CLu₄S₃ (space group No. 139), on the lattice of Sc4CS3 by PBEsol -> phonon contribution to the basal-plane electrical resistivity at 300 K 12.57 micro-ohm cm, c-axis electron-phonon resistivity at 300 K 16.89 micro-ohm cm, electron-phonon coupling constant λ 0.337, electron mean free path at 300 K 10.52 nm
Au₂BaSc (space group No. 123) by r2SCAN -> phonon contribution to the basal-plane electrical resistivity at 300 K 41.34 micro-ohm cm, c-axis electron-phonon resistivity at 300 K 47.75 micro-ohm cm, electron-phonon coupling constant λ 0.667, electron mean free path at 300 K 3.188 nm
TiCoAl (space group I4mm), -1.5% uniaxial strain along [001], other dimensions held by PBEsol -> phonon contribution to the basal-plane electrical resistivity at 300 K 44.04 micro-ohm cm, c-axis electron-phonon resistivity at 300 K 33.03 micro-ohm cm, electron-phonon coupling constant λ 0.477, electron mean free path at 300 K 3.697 nm
NiSnZr (space group No. 186), on the lattice of ZrPdSn by PBEsol (remark: doubtful) -> phonon contribution to the basal-plane electrical resistivity at 300 K 36.28 micro-ohm cm, c-axis electron-phonon resistivity at 300 K 84.71 micro-ohm cm, electron-phonon coupling constant λ 0.089, electron mean free path at 300 K 20.95 nm